With r2SCAN, we obtain for orthorhombic Fe6In6Y (Immm) a formation energy from the elements of -0.1 eV atom⁻¹.
With r2SCAN+rVV10, we obtain for monoclinic C16H13Br2NO (P2_1/m) a formation energy from the elements of -0.1 eV atom⁻¹.
Calculations on monoclinic CaSe2 (C2/c) with r2SCAN+rVV10 yield a formation energy from the elements of -1.5 eV atom⁻¹.
With r2SCAN, we obtain for orthorhombic MgNiZn (Imma) a formation energy from the elements of -0.3 eV atom⁻¹.
With r2SCAN, we obtain for orthorhombic Ca6CuPd5 (Immm) a formation energy from the elements of -0.6 eV atom⁻¹.
With r2SCAN, we obtain for ErMnGe (Pnma) a formation energy from the elements of -0.7 eV atom⁻¹.
With r2SCAN, we obtain for triclinic Ca3K2O10Si3 (P-1) a formation energy from the elements of -3.1 eV atom⁻¹.
Calculations on orthorhombic strontium plutonate (SrPuO3) (Imma) with r2SCAN yield a formation energy from the elements of -3.3 eV atom⁻¹.
With r2SCAN, we obtain for tetragonal O4PbPd2 (I4_1/a) a formation energy from the elements of -0.8 eV atom⁻¹.
With r2SCAN+U, we obtain for trigonal AgCl6MgMn (P-31c) a formation energy from the elements of -1.4 eV atom⁻¹.
Calculations on monoclinic O5PRe (C2/c) with r2SCAN yield a formation energy from the elements of -2.0 eV atom⁻¹.
Calculations on rhombohedral HfNa3S8Y3 (R-3m) with r2SCAN yield a formation energy from the elements of -2.1 eV atom⁻¹.
With r2SCAN+rVV10, we obtain for monoclinic LiNSn (C2/m) a formation energy from the elements of -0.3 eV atom⁻¹.
With r2SCAN+rVV10, we obtain for hexagonal BrCa5Sb3 (P6_3/mcm) a formation energy from the elements of -1.4 eV atom⁻¹.
Calculations on hexagonal BrClGdH (P-6m2) with r2SCAN+rVV10 yield a formation energy from the elements of -1.9 eV atom⁻¹.
With r2SCAN, we obtain for monoclinic Ca3LaRh (C2/m) a formation energy from the elements of -0.3 eV atom⁻¹.
Calculations on orthorhombic FeNdSi2 (Cmcm) with r2SCAN yield a formation energy from the elements of -0.6 eV atom⁻¹.
Calculations on Ba3Au2Sn7 (Cmmm) with r2SCAN yield a formation energy from the elements of -0.5 eV atom⁻¹.
With r2SCAN, we obtain for monoclinic AlCa2Pt2 (C2/c) a formation energy from the elements of -1.1 eV atom⁻¹.
Calculations on orthorhombic Ba4Ir2O10Rh (Cmc2_1) with r2SCAN yield a formation energy from the elements of -2.0 eV atom⁻¹.
With r2SCAN, we obtain for trigonal Am6Ge2MnS14 (P3) a formation energy from the elements of -1.5 eV atom⁻¹.
Calculations on tetragonal IrMg5Pt4 (P4/mmm) with r2SCAN yield a formation energy from the elements of -0.8 eV atom⁻¹.
With r2SCAN, we obtain for rhombohedral CoGe4Pd (R-3m) a formation energy from the elements of -0.1 eV atom⁻¹.
With r2SCAN+rVV10, we obtain for Rb6SnBr8 (R-3) a formation energy from the elements of -1.7 eV atom⁻¹.